- ε-NbN (space group P63/mmc), started as P63/mmc (form 1): PBE formation enthalpy -1.0 eV/atom [experimental value: NbN (phase not stated): formation enthalpy = -59 kcal/mol, or -1.28 eV/atom (298 K)]
- La2NP (space group R-3m): PBEsol (remark: doubtful: it includes the strain energy of another functional's geometry) formation enthalpy -1.4 eV/atom
- SiC (space group P63/mmc): PBE formation enthalpy 0.5 eV/atom [experimental value: SiC (phase not stated): formation enthalpy = -65.3 kJ/mol (298 K)]
- SiO2 (space group I-4m2): PBE (remark: doubtful: it includes the strain energy of another functional's geometry) formation enthalpy -2.6 eV/atom [experimental value: SiO2 (low-temperature quartz, P3121): formation enthalpy = -911.5 kJ/mol (298 K)]
- wolframite-type ScNbO4: PBEsol formation enthalpy -3.2 eV/atom
- HfTa5N6 (space group P-6m2): AM05 (remark: doubtful: it includes the strain energy of another functional's geometry) formation enthalpy -1.5 eV/atom
- ScAlO3 (scandium aluminum oxide) (space group R3c): RPBE (remark: doubtful: it includes the strain energy of another functional's geometry) formation enthalpy -3.0 eV/atom
- Cs2PbCdBr6 (space group Pmm2): SevenNet-l3i5 (machine-learned potential) formation enthalpy -1.4 eV/atom
- Ga2Ge4O11 (space group P-1): MACE-MPA-0+D3(BJ) (machine-learned potential) formation enthalpy -1.9 eV/atom
- TaNbC2 (space group P-6): PBE formation enthalpy -0.1 eV/atom
- CeIr2Ga2 (space group I4/mmm): PBEsol formation enthalpy -0.7 eV/atom
- ZnY2Se4 spinel: WC (remark: doubtful: it includes the strain energy of another functional's geometry) formation enthalpy -1.5 eV/atom
- NbW2CN2 (space group P3m1): r2SCAN formation enthalpy -0.2 eV/atom
- IrPt2Ni2Si4 (iridium platinum nickel silicide) (space group P3m1): PBE formation enthalpy -0.3 eV/atom
- WSeTe (space group Pnma): PBE (remark: doubtful: it includes the strain energy of another functional's geometry) formation enthalpy -0.3 eV/atom
- SrTlMnO3 (strontium thallium manganese oxide) (space group Cmce): PBE+U formation enthalpy -2.0 eV/atom
- Li2GeMoO6 (space group R-3): LAK (remark: doubtful: it includes the strain energy of another functional's geometry) formation enthalpy -2.2 eV/atom
- LiRu6P4 (lithium ruthenium phosphide) (space group P-6m2): r2SCAN formation enthalpy -0.6 eV/atom
- AuHgH3 (space group Pm-3m): PBEsol formation enthalpy 0.8 eV/atom
- orthorhombic GeSe: vdW-DF-cx formation enthalpy -0.3 eV/atom [experimental value: formation enthalpy = -50.3 kJ/mol (298.15 K, fluorine combustion calorimetry)]
- AgHgAsTe3 (space group Cc): r2SCAN+D3(BJ) formation enthalpy -0.1 eV/atom
- W3O5Se4 (space group Amm2): rSCAN (remark: doubtful: it includes the strain energy of another functional's geometry) formation enthalpy -1.1 eV/atom
- ordered HfS0.5Se1.5 (space group P3m1): TPSS (remark: doubtful: it includes the strain energy of another functional's geometry) formation enthalpy -1.4 eV/atom
- Y3GaN4 (yttrium gallium nitride) (space group R-3m): MACE-MPA-0 (machine-learned potential) formation enthalpy -1.3 eV/atom